Calculated properties

- ZnCd3S2Te2 in Fmm2: PET-OMAD-S (machine-learned potential) (remark: without LO-TO splitting) highest phonon wavenumber at q = 0 (without LO–TO splitting) 270 cm-1